Computed values

* freestanding ZrO2 membrane with (001) faces and 6 cation layers, derived from the antipolar orthorhombic Pbca polymorph, indexed on a 10.1 × 5.3 × 5.1 Å cell, bare, doped with 2 N for O and 1 O vacancy per 53 Å² cell, dopants in the middle layers: one-shot HSE06 on r2SCAN+rVV10 orbitals and geometries (remark: not checked against measurements; the doped film is only metastable; includes a rearrangement of a face) solution energy (taking up NH3 and giving off H2O) 2.750 eV per N